Calculated properties

| crystal | space group | theory | total magnetic moment per atom [μ_B/atom] |
|---|---|---|---|
| FeCoIr2 | Fm-3m | r2SCAN meta-GGA | 1.9 |